Computed values

With HSE06, we obtain for Zr3Pt2NiSi3 (space group P3m1) (remark: doubtful: it includes the strain energy of another functional's geometry) an enthalpy of formation of -1.1 eV atom⁻¹.
Calculations on Cs₂MgSnSe₄ (space group I4̄2m, #121) with PBEsol yield an enthalpy of formation of -1.0 eV atom⁻¹.
With HSE06, we obtain for ZrTiPt₂Si₂ (space group P4̄m2, #115) an enthalpy of formation of -1.2 eV atom⁻¹.
With mBEEF, we obtain for CuZnHgBSe₄ (space group I4̄, #82) (remark: doubtful: it includes the strain energy of another functional's geometry) an enthalpy of formation of -0.3 eV atom⁻¹.